r²SCAN+D3(BJ) gives Cu substituting for Sn in 4H-SnS2 (P63mc) (1 in 8) a total magnetic moment per cell of 1 μB and a largest single-site spin moment (m_max) of 0.269 μB.

r²SCAN gives the Rh_Sr defect (4-fold site) in strontium hafnium oxide (No. 63) (sublattice concentration 1/8) a total magnetic moment per cell of 3 μB and a largest single-site spin moment (m_max) of 2.210 μB.

GGA-PBEsol predicts that a neutral Br vacancy in Ag2HgBr2I2 (P2) (28-atom cell) (remark: doubtful: the moment doesn't fit the electron count, so bands are partly filled on this k-mesh) has a total magnetic moment per cell of 0.739 μB and a largest single-site spin moment (m_max) of 0.157 μB.

LDA+U predicts that Ti substituting for Rh in Rb3RhF6 (P-1) (1 in 4) has a total magnetic moment per cell of 1 μB and a largest single-site spin moment (m_max) of 0.808 μB.

GGA-PBEsol gives Cr substituting for Pd (site 2 of 3) in vysotskite (PdS) (P42/m) (1 in 16) a total magnetic moment per cell of 3.926 μB and a largest single-site spin moment (m_max) of 3.190 μB.

GGA-PBEsol gives the F_O defect (next to 3 Na, 2 Ni and 1 Pb) in Na2NiPbO4 (No. 10) (12.5% F doping) (remark: doubtful: the moment doesn't fit the electron count, so bands are partly filled on this k-mesh) a total magnetic moment per cell of 4.704 μB and a largest single-site spin moment (m_max) of 1.546 μB.

vdW-DF-cx predicts that the Bi_Te defect in Li8N2Te (No. 109) (sublattice concentration 1/4) (remark: doubtful: the moment doesn't fit the electron count, so bands are partly filled on this k-mesh) has a total magnetic moment per cell of 0.581 μB and a largest single-site spin moment (m_max) of 0.114 μB.

GGA-PBEsol gives the Cd_Tl defect (site 1 of 2) in FrTl3I4 (No. 65) (sublattice concentration 1/12) a total magnetic moment per cell of 1 μB and a largest single-site spin moment (m_max) of 0.450 μB.

r²SCAN+rVV10 predicts that the Mn_Si defect (site 4 of 5) in Sn7Si5 (No. 6) (sublattice concentration 1/10) (remark: doubtful: the moment doesn't fit the electron count, so bands are partly filled on this k-mesh) has a total magnetic moment per cell of 3.667 μB and a largest single-site spin moment (m_max) of 3.904 μB.

r²SCAN gives the As_i^{×} defect in Ga9NAs8 (No. 157) (36-site supercell) a total magnetic moment per cell of 1 μB and a largest single-site spin moment (m_max) of 0.159 μB.

r²SCAN+D3(BJ)-ATM predicts that a neutral Cu interstitial in CuSO4 (Pnma) (48-atom cell) (remark: not the ground state) has a total magnetic moment per cell of 7 μB and a largest single-site spin moment (m_max) of 0.667 μB.

r²SCAN+D3(BJ)-ATM gives the V_Se^{×} defect (site 1 of 2) in diyttrium triselenide (No. 12) (30-site supercell) (remark: doubtful: the moment doesn't fit the electron count, so bands are partly filled on this k-mesh) a total magnetic moment per cell of 1.033 μB and a largest single-site spin moment (m_max) of 0.075 μB.

r²SCAN gives a vanadium substitutional on germanium in orthorhombic zinc germanium dinitride (No. 33) (sublattice concentration 1/8) a total magnetic moment per cell of 1 μB and a largest single-site spin moment (m_max) of 0.816 μB.

BEEF-vdW predicts that the Ag_Ti defect in tetragonal strontium titanium trioxide (sublattice concentration 1/8) (remark: doubtful) has a total magnetic moment per cell of 0.111 μB and a largest single-site spin moment (m_max) of 0.030 μB.

GGA-PBEsol gives the Nb_Cd defect in cadmoselite (cadmium(II) selenide) (5.56% Nb doping) (remark: doubtful: the moment doesn't fit the electron count, so bands are partly filled on this k-mesh) a total magnetic moment per cell of 2.019 μB and a largest single-site spin moment (m_max) of 1.307 μB.

GGA-PBEsol gives the Mg_Ge defect in β-trigermanium tetranitride (sublattice concentration 1/12) (remark: doubtful: the moment doesn't fit the electron count, so bands are partly filled on this k-mesh) a total magnetic moment per cell of 1.835 μB and a largest single-site spin moment (m_max) of 0.345 μB.

r²SCAN predicts that the V_F^{×} defect (12-fold site) in β-Na2ThF6 (27-site supercell) has a total magnetic moment per cell of 1 μB and a largest single-site spin moment (m_max) of 0.115 μB.

AK13 gives the Pb_Cu defect in wurtz-stannite CZSiS (sublattice concentration 1/8) a total magnetic moment per cell of 0.997 μB and a largest single-site spin moment (m_max) of 0.253 μB.

HSE predicts that a vanadium substitutional on molybdenum in Zr2MoCu (No. 225) (sublattice concentration 1/8) (remark: doubtful) has a total magnetic moment per cell of 2.723 μB.

GGA-PBEsol predicts that the Na_Mg defect in ilmenite-type magnesium metagermanate (No. 148) (sublattice concentration 1/8) has a total magnetic moment per cell of 1 μB and a largest single-site spin moment (m_max) of 0.089 μB.

BLYP gives the V_K^{×} defect in Cs2K2HgAs2 (No. 166) (28-site supercell) (remark: doubtful) a total magnetic moment per cell of 0.248 μB and a largest single-site spin moment (m_max) of 0.051 μB.

optB88-vdW gives Cl substituting for O in SrLa2RuO6 (R-3) (1 in 24) a total magnetic moment per cell of 7 μB and a largest single-site spin moment (m_max) of 1.384 μB.

MS2 predicts that the Ti_Ir defect in K2NaIrH6 (No. 225) (sublattice concentration 1/4) has a total magnetic moment per cell of 1 μB and a largest single-site spin moment (m_max) of 0.841 μB.

rSCAN predicts that the Re_Sc defect in hexagonal delafossite ScCuO2 (25% Re doping) has a total magnetic moment per cell of 2 μB and a largest single-site spin moment (m_max) of 1.186 μB.